First-principles data

At the DFT (r2SCAN) level, the (10-11) surface of ScMnCo4Al2 [R-3m] shows a work function of 4.07 eV. According to r2SCAN+rVV10, silicon monotelluride [P213] has a computed band gap of 0.19 eV. As measured, SiTe (amorphous) has an optical gap of 1.24 eV (mobility edge to mobility edge transition, pump-probe reflectivity). At the DFT (r2SCAN) level, Ag2BeSnTe4 [I-4] shows a magnetic moment of 0.00 μB/atom. At the DFT (r2SCAN) level, LuBiS3 [Pnma] shows a magnetic moment of 0.00 μB/atom. According to DFT (r2SCAN), Mg2As2Te2Se3 [P-3m1] (temperature: 600, carriers: electrons, doping: 19) has a ratio of the best axis's peak power factor with electrons at 600 K by AMSET to the worst axis's at that doping of 5.7, a peak figure of merit with electrons at 600 K for an assumed lattice of 0.68, an electrons' deformation potential of 3.7 eV and an electronic permittivity, as AMSET was given it of 14.9. According to DFT (r2SCAN), DyThNi4 [Pmmm] has a mean ε2 of the transitions between bands from 800 to 2500 nm of 35.4, a mean absorption of a small sphere in water from 700 to 1350 nm of 4.3 μm² per μm³ and a mean absorption of a small sphere in water from 400 to 700 nm of 13.0 μm² per μm³. At the DFT (r2SCAN) level, Ac2MgO4 [I4/mmm] shows a static dielectric constant of 35.3. At the DFT (r2SCAN) level, the (212) surface of LiInSn2 [P4/mmm] shows a work function of 4.00 eV. At the DFT (r2SCAN) level, the (-112) surface of Ca4LaBiTa2O12 [P1] shows a surface energy of 1.21 J/m2. According to r2SCAN+U, Cu3AsO4 [Pc] (no spin) has a volume of 11.8 Å³/atom. According to DFT (r2SCAN), TlAgGeTe3 [P4/mcc] has a bulk modulus of 17 GPa. At the DFT (r2SCAN) level, the (210) surface of NbRhGe [F-43m] shows a surface energy of 2.42 J/m2. At the r2SCAN+rVV10 level, Ga3GeSbAs2 [Imm2] shows a magnetic moment of 0.00 μB/atom. According to DFT (r2SCAN), the (201) surface of Ti3TaO8 [P-4m2] has a surface energy of 0.97 J/m2. At the DFT (r2SCAN) level, Hf2N2Te [Immm] shows a computed band gap of 1.11 eV. At the r2SCAN+rVV10 level, Ti2AlB6 [P6/mmm] shows a volume of 8.4 Å³/atom.